Computed values

compound, system, functional, remark, result
bare Ru(0001) slab, "reaction MoO2Cl2 → MoOCl2* + O* at a full inhibitor layer of 3-hexyne (bound by hexyne → C6H9* + ½ H2; 3.2 per nm²), 1.57 nm² cell", optB88-vdW//r²SCAN+rVV10, "not checked against measurements; the inhibitors move aside, over an unknown barrier", "reaction energy before product desorption, relative to the separated reactants -0.54 eV"
bare Mo(110) slab, "reaction Mo(C6H6)2 → C12H11Mo* + H* (by C-H scission) at a full inhibitor layer of acetylacetone (enol) (bound by Hacac → C5H7O2* + ½ H2; 3.3 per nm²), less one molecule per cell,, 1.54 nm² cell", rev-vdW-DF2//r²SCAN+rVV10, not checked against measurements; a spectator ligand has slipped on or left its metal; a structure isn't fully relaxed, "reaction energy before product desorption, relative to the separated reactants 0.32 eV"
"amorphous SiO2 with a methylated surface, used as a model of SiOCH, having 2.8 Si-CH3 and 1.4 OH per square nanometer", "reaction O-H* + Si2Cl6 → O-Si(SiCl3)Cl2* + HCl, 1.45 nm² cell", rev-vdW-DF2//r²SCAN+rVV10, not checked against measurements; one patch of a glass that a learned potential made; the slab may have a lower form, "reaction energy before product desorption, relative to the separated reactants -0.67 eV; net reaction energy with reactants and products at infinite separation -0.55 eV; desorption energy of the gaseous by-product 0.12 eV"